{"formula": "amorphous In-Ga oxide (In:Ga = 1:5)", "case": "Ga atom (neighbours O at 1.79, 1.85, 1.86 and 1.96 Å; nearest metal Ga at 2.90 Å; 1.8 Å from the defect) at an O vacancy (charge +2; the missing O was bonded to 3 Ga; nearest metals Ga at 1.8 Å, Ga at 2.0 Å, Ga at 2.3 Å, Ga at 2.5 Å and Ga at 3.2 Å)", "xc": "HSE06 ΔSCF on r²SCAN geometries", "remark": "not checked against measurements; a learned potential made the glass; includes a lasting rearrangement of the glass; without the cell's charged background, about 0.2 eV higher per unit of positive charge", "Ga 2p XPS binding energy shift vs. the mean over Ga atoms in the defect-free film [eV]": 0.51}